Computed values

slab of Si(111) whose top-layer atoms are each capped with one H, etch step (*Si)GeI3 → *SiI + GeI2(g) (GeI2 leaving), computational cell spanning 1.15 nm² in the surface plane by HSE06-D3(BJ)//r2SCAN+rVV10 (remark: its k-points omit Γ, so the gap may be too wide) → bottom of the slab's unoccupied states relative to vacuum at the end of the step, with any evolved gas removed -3.63 eV